* ordered Hf0.5Zr0.5O2 (Pc, #7), point defect Zn_Hf, net spin 0 μB at charge 0 and 1 μB at charge -1: HSE06 (remark: one charge is never the lowest (negative U); one vibration describes it poorly; such values missed their lab check) effective vibrational energy ħΩ of the charge 0 state along the 0/-1 configuration coordinate 72 meV, effective vibrational energy ħΩ of the charge -1 state along the 0/-1 configuration coordinate 32 meV
* Si3H8 adsorbed on Si-terminated MnP-type RhSi(011) (axes b < a < c) precovered with 4.4 CH2CHCH2 per nm², 1.58 nm² cell: rev-vdW-DF2 longest silicon-hydrogen bond length in the adsorbate 1.50 Å, Si-Si bond length of the adsorbed species 2.35 Å